Simulation summary

DFT (r2SCAN) run on Zr5Co19P12 (P-62m) finished: V/N = 11.9 Å³/atom
DFT (r2SCAN) run on SnCdAg2Se2S2 (C2, monoclinic) finished: V/N = 26.2 Å³/atom